{"formula": "C", "sg": "Fd-3m", "case": "interstitial Mg, in the lowest form on its migration path", "xc": "DFT (PBEsol)", "remark": "the same calculation in r2SCAN missed its lab check", "triply degenerate eigenvalue of the elastic dipole tensor (q = +2, EF = Ev, > 0 for dilatation of the crystal) [eV]": 40.4}
{"formula": "CaF2-type NiSi₂", "case": "gallium at the nickel position", "xc": "r2SCAN meta-GGA", "remark": "not checked against measurements", "diagonal component of the isotropic elastic dipole tensor, P11 = P22 = P33 (positive for lattice expansion) [eV]": 14.9}